DFT results

AgCu5 (space group Cmmm), (010) surface plane, film 10.9 angstroms in thickness | hybrid DFT (HSE06) | E_vac − E_F: 4.38 eV
Cu8Fe (space group I4/mmm), (110) surface plane, film 10.7 angstroms in thickness | HSE12 (remark: not the ground state) | E_vac − E_F: 4.25 eV
Ag2LaMg (space group P63/mmc), (10-10) surface plane, film 8.3 angstroms in thickness | TM | E_vac − E_F: 3.21 eV
ZrCuGa (space group F-43m), (110) surface, 12.5 Å film | MS-B86bl | E_vac − E_F: 3.74 eV
GaMgRu, thin film exposing the (110) face, thickness ≈ 14 Å, Sn substituted for the outermost Ga | HISS | E_vac − E_F: 4.32 eV
CuIn3 (space group P21/m), (010) surface, 7.9 Å film | DFT (PBEsol) | E_vac − E_F: 3.92 eV
InMg2N (space group R-3m), (11-20) surface plane, film 6.4 angstroms in thickness | hybrid DFT (HSE06) | E_vac − E_F: 3.63 eV
Hf2Zn3, (001) film, about 8 Å thick, with Hg for the outermost Zn | hybrid DFT (HSE06) | E_vac − E_F: 4.76 eV
Cu4Sc3Si2 (space group P-62m), (10-10) surface plane, film 16.4 angstroms in thickness | vdW-DF2 | E_vac − E_F: 3.84 eV
HfMgSn2 (space group R-3m), (10-10) surface plane, film 8.6 angstroms in thickness | DFT (PBEsol) | E_vac − E_F: 3.86 eV
AlCo2Zr2 (space group Immm), (100) surface plane, film 6.0 angstroms in thickness | hybrid DFT (HSE06) | E_vac − E_F: 4.29 eV
BaGa (space group P63/mmc), (11-20) surface plane, film 16.8 angstroms in thickness | LDA+SOC | E_vac − E_F: 2.87 eV
InSbSn2 (space group I-42d), (110) surface plane, film 9.3 angstroms in thickness | DFT (LDA) (remark: doubtful: the k-mesh, or the interpolation on it, may be too coarse) | E_vac − E_F: 4.34 eV
Au2Sc2Zn3, thin film exposing the (100) face, thickness ≈ 9 Å, indices referred to the ordered cell, Ag substituted for the outermost Au | HISS | E_vac − E_F: 3.52 eV
SeSn2Te2, 2D form | hybrid DFT (HSE06) | E_vac − E_F: 4.91 eV
AlCa6Mg5 (space group Immm), (001) surface plane, film 8.2 angstroms in thickness | DFT (r2SCAN) | E_vac − E_F: 3.24 eV
Cr2MoN4W (space group P-6m2), (11-20) surface plane, film 4.2 angstroms in thickness | DFT (PBEsol) | E_vac − E_F: 4.24 eV
BaSr8Ca4 (space group I4/m), (100) surface, 22.1 Å film | DFT (PBEsol) | E_vac − E_F: 2.59 eV
Cu7Ga2Zn2 (space group Imm2), (010) surface plane, film 10.8 angstroms in thickness | MS-B86bl | E_vac − E_F: 4.24 eV
Cd2EuSb2 (space group P-3m1), (0001) surface plane, film 14.9 angstroms in thickness | PBEsol+SOC | E_vac − E_F: 3.77 eV
Ti2CoNi2Si4 (space group P3m1), (11-20) surface, 7.7 Å film | r2SCAN+rVV10 | E_vac − E_F: 4.48 eV
Ge2Zn2Zr (space group Cmcm), (001) surface plane, film 7.6 angstroms in thickness | hybrid DFT (HSE06) | E_vac − E_F: 4.62 eV
V7W6 (space group R-3m), (10-11) surface, 8.4 Å film | DFT (r2SCAN) | E_vac − E_F: 4.30 eV
Ta2W, thin film exposing the (110) face, approx. thickness: 9 Å, orientation: {611} (parent cubic basis) | DFT (PBEsol) | E_vac − E_F: 3.91 eV